{"formula": "Hf2ZrSnSe8", "sg": "P3m1", "xc": "r²SCAN+D3(BJ)", "lattice constant a [Å]": 3.779, "lattice constant c [Å]": 24.83, "density [g/cm³]": 6.482, "mean distance to the nearest neighbour [Å]": 2.683, "shortest distance from Sn to its first shell of neighbours [Å]": 2.698, "longest distance from Sn to its first shell of neighbours [Å]": 2.698}
{"formula": "NbAgCo₃Ni", "sg": "No. 160", "case": "+1.5% (0001) biaxial strain", "xc": "DFT-r2SCAN", "lattice constant a [Å]": 4.771, "lattice constant c [Å]": 11.88, "density [g/cm³]": 9.285, "mean distance to the nearest neighbour [Å]": 2.510, "shortest distance from Ni to its first shell of neighbours [Å]": 2.403, "longest distance from Ni to its first shell of neighbours [Å]": 2.420}
{"formula": "Zr8AgAuIn2", "sg": "C2/m", "case": "+1% biaxial strain in the (001) plane", "xc": "DFT-r2SCAN", "lattice constant a [Å]": 8.783, "lattice constant b [Å]": 8.804, "lattice constant c [Å]": 7.132, "density [g/cm³]": 8.002, "mean distance to the nearest neighbour [Å]": 3.102, "shortest distance from Zr to its first shell of neighbours [Å]": 3.098}
{"formula": "ordered Cd₀.₆Zn₀.₄S₀.₂Te₀.₈", "sg": "No. 8", "case": "-3.6% (010) biaxial strain", "xc": "DFT-HSE06", "lattice constant a [Å]": 14.13, "lattice constant b [Å]": 4.564, "lattice constant c [Å]": 10.43, "density [g/cm³]": 5.726, "mean distance to the nearest neighbour [Å]": 2.581, "shortest distance from Te to its first shell of neighbours [Å]": 2.616}
{"formula": "SnZnSe2", "sg": "R3m", "xc": "r²SCAN+D3(BJ)", "lattice constant a [Å]": 3.968, "lattice constant c [Å]": 23.91, "density [g/cm³]": 5.228, "mean distance to the nearest neighbour [Å]": 2.545, "shortest distance from Zn to its first shell of neighbours [Å]": 2.376, "longest distance from Zn to its first shell of neighbours [Å]": 2.376}
{"formula": "Rh2O3(II)-type gallium oxide", "xc": "DFT-r2SCAN", "lattice constant a [Å]": 7.350, "lattice constant b [Å]": 4.996, "lattice constant c [Å]": 5.110, "density [g/cm³]": 6.634, "mean distance to the nearest neighbour [Å]": 1.935, "mean distance from Ga to its 6 nearest neighbours [Å]": 2.007, "lab value": "Ga2O3 (α, corundum, R-3c): density 6.4666 g/cm³"}
{"formula": "B4P3N", "sg": "Imm2", "case": "+1% biaxial strain in the (010) plane", "xc": "r²SCAN+rVV10", "lattice constant a [Å]": 6.151, "lattice constant b [Å]": 7.374, "lattice constant c [Å]": 5.287, "density [g/cm³]": 2.079, "mean distance to the nearest neighbour [Å]": 1.653, "shortest distance from B to its first shell of neighbours [Å]": 1.477}
{"formula": "Hg₃Zn₄S₇", "sg": "No. 119", "xc": "DFT-r2SCAN", "lattice constant a [Å]": 3.939, "lattice constant c [Å]": 39.92, "density [g/cm³]": 5.833, "mean distance to the nearest neighbour [Å]": 2.391}
{"formula": "ordered Cd₀.₅Zn₀.₅Se", "sg": "No. 115", "case": "-1% (001) biaxial strain", "xc": "DFT-r2SCAN", "lattice constant a [Å]": 4.106, "lattice constant c [Å]": 6.044, "density [g/cm³]": 5.470, "mean distance to the nearest neighbour [Å]": 2.509, "shortest distance from Se to its first shell of neighbours [Å]": 2.466, "longest distance from Se to its first shell of neighbours [Å]": 2.637}
{"formula": "Cs2TaSBr5", "sg": "I4mm", "xc": "DFT-r2SCAN", "lattice constant a [Å]": 7.544, "lattice constant c [Å]": 11.14, "density [g/cm³]": 4.600, "mean distance to the nearest neighbour [Å]": 2.780}
{"formula": "Ag₃CuIn₂", "sg": "No. 6", "xc": "DFT-PBEsol", "lattice constant a [Å]": 3.094, "lattice constant b [Å]": 4.607, "lattice constant c [Å]": 7.478, "density [g/cm³]": 9.819, "mean distance to the nearest neighbour [Å]": 2.828, "mean distance from Cu to its 12 nearest neighbours [Å]": 2.884}
{"formula": "ordered Mg₀.₂₅Cd₀.₅Hg₀.₂₅Te", "sg": "No. 111", "case": "under an applied pressure of 1 GPa", "xc": "DFT-HSE06", "lattice constant a [Å]": 6.480, "lattice constant c [Å]": 6.497, "density [g/cm³]": 5.845, "mean distance to the nearest neighbour [Å]": 2.792, "shortest distance from Mg to its first shell of neighbours [Å]": 2.776, "longest distance from Mg to its first shell of neighbours [Å]": 2.776}
{"formula": "ZrPd2O6", "sg": "P-31m", "xc": "DFT-r2SCAN", "lattice constant a [Å]": 5.092, "lattice constant c [Å]": 4.529, "density [g/cm³]": 6.531, "mean distance to the nearest neighbour [Å]": 2.002}
{"formula": "ordered Ge₂.₅Si₁.₅C", "sg": "No. 160", "xc": "DFT-PBEsol", "lattice constant a [Å]": 3.625, "lattice constant c [Å]": 45.62, "density [g/cm³]": 4.524, "mean distance to the nearest neighbour [Å]": 2.156}
{"formula": "laitakarite (Bi₄Se₃)", "sg": "No. 166", "case": "+2% (0001) biaxial strain", "xc": "r²SCAN+D3(BJ)", "lattice constant a [Å]": 4.354, "lattice constant c [Å]": 39.69, "density [g/cm³]": 8.203, "mean distance to the nearest neighbour [Å]": 2.963, "shortest distance from Se to its first shell of neighbours [Å]": 2.903, "longest distance from Se to its first shell of neighbours [Å]": 3.099, "lab value": "unstrained Bi4Se3 (hexagonal axes, R-3m): a = 4.27, c = 40 Å (single crystal, X-ray diffraction)"}
{"formula": "Cu₃Sn₄", "sg": "No. 12", "xc": "DFT-r2SCAN", "lattice constant a [Å]": 12.51, "lattice constant b [Å]": 4.217, "lattice constant c [Å]": 5.477, "density [g/cm³]": 8.015, "mean distance to the nearest neighbour [Å]": 2.670, "β of the conventional cell [°]": 107.3}